Within hybrid DFT (HSE06), Y3AgSiS7 (space group P63, hexagonal) is found to have a theoretical least direct gap of 3.00 eV and a theoretical band gap with spin-orbit coupling of 2.78 eV.